Calculated properties

crystal	case	method	remark	result
gaseous TiF2(NMe2)	name: (dimethylamido)difluorotitanium	binary-encounter-Bethe (BEB) theory on Hartree-Fock orbitals with an ωB97M-V threshold	not checked against measurements	⟨σ_ion v⟩ for Maxwellian electrons at kT_e = 2 eV 2.7e-16 m³/s
near-interface Si dangling bond with two O and one Si back-bonds at SiO2 on Si(001) (model 2)	0.9 Å into the amorphous SiO2 from interface 1, total charge +1, reaction: Si-H → H in one of that atom's back bonds	r²SCAN	one path at one site in one model; the bonds that change differ from those named; the same calculation in HSE06 missed its lab check	saddle-point energy relative to the isolated neutral passivated site and a hole at the top of the Si valence band 2.63 eV
amorphous In-Ga mixed oxide with a molar In-to-Ga ratio of 1:5	O atom (neighbours Ga at 1.84 Å (which has 4 O), Ga at 1.88 Å (6 O), Ga at 1.98 Å (6 O)), no defects, quench no. 3, restructured to lower energy, spectral broadening 1 eV, energy calibration based on the experimental peak position of ZnO	r²SCAN with a full core hole	such values missed their lab check; a learned potential made the glass	O K-edge onset energy (σ = 0.25 Mb) 532.70 eV; center of mass of the O K-edge XAS spectrum between 528 and 548 eV 539.23 eV; 1st peak energy in O K-XANES (of 2 peaks) 535.0 eV; O K-edge absorption peak energy (2nd of 2 peaks) 540.0 eV
non-crystalline Al2O3 on (001)-oriented In2O3 in the bixbyite structure	Al atom (bonded to 3 O at 1.74 to 1.81 Å and 1 Al at 2.69 Å; 1.5 Å from the defect's centre; 0.9 Å into the amorphous Al2O3 from the interface) at an O vacancy (charge 0; 1.9 Å into the amorphous Al2O3 from the interface) in a stack	HSE06 ΔSCF	atoms' shifts narrowly missed their lab check; one small model of the interface; the frozen core made Al's shifts 12% off in test molecules	Al 2p BE shift vs. the same atom without the defect -0.93 eV